{"formula": "tetragonal Tl2FeGaSe4", "sg": "I-42m", "xc": "r²SCAN+rVV10", "formation energy per atom [eV atom⁻¹]": -0.52}
{"formula": "monoclinic ordered CsBr0.5Cl2.5", "sg": "P21/m", "xc": "r²SCAN+rVV10", "formation energy per atom [eV atom⁻¹]": -1.33}
{"formula": "Cs2(NH2)F", "sg": "Cm", "xc": "PBE0", "Eg^PBE0 [eV]": 4.69}
{"formula": "orthorhombic Ti2BC", "sg": "Cmcm", "xc": "DFT-r2SCAN", "formation energy per atom [eV atom⁻¹]": -0.95}
{"formula": "trigonal CaAs2O6", "sg": "P-31m", "xc": "DFT-r2SCAN", "mh* along the heaviest direction [m₀]": 8.32, "vertical energy spacing from the valence band edge to the next band below [eV]": 0.21, "smallest splitting between the lowest and next conduction bands near the conduction band minimum [eV]": 1.64, "minimum splitting between the top two valence bands near the VBM [eV]": 0.01, "splitting between the spin-up and spin-down conduction band minima [eV]": 0.00, "energy separation between the VBM and the opposite-spin valence band edge [eV]": 0.00}
{"formula": "rhombohedral NaMgH3", "sg": "R-3c", "xc": "DFT-HSE06", "calculated energy gap [eV]": 4.68}
{"formula": "cubic La4NiTl12", "sg": "Im-3m", "xc": "DFT-r2SCAN", "net spin moment [μB per atom]": 0.00}
{"formula": "orthorhombic TlC2O2", "sg": "Fmmm", "xc": "r²SCAN, of the electrons alone", "birefringence δ": 0.387, "optical refractive index": 1.955}
{"formula": "CsGeSbCl6", "sg": "R3m", "xc": "r²SCAN+rVV10", "net spin moment [μB per atom]": 0.00}
{"formula": "cubic PdPS", "sg": "P213", "xc": "r²SCAN, for the best-conducting or the mean polarisation", "lowest plasmon energy (best-conducting or mean polarization) [eV]": 20.84}
{"formula": "cubic ScRuSb", "sg": "F-43m", "xc": "isotropic Eliashberg theory in r²SCAN", "superconducting critical temperature Tc (isotropic Migdal–Eliashberg, r2SCAN) [K]": 13.2}
{"formula": "tetragonal Sc2RuHg", "sg": "P4/mmm", "xc": "DFT-r2SCAN", "total solar absorptance of a smooth, flat surface [%]": 45, "localised surface plasmon Q factor (−ε1/ε2) for 633 nm light": 0.04, "optical reflectance for 633 nm light [%]": 50, "visible light transmittance of a film 10 nm thick [%]": 34, "polarization contrast in reflectance at 633 nm [points]": 0, "ratio of the second-largest to the largest principal plasma energy": 0.73}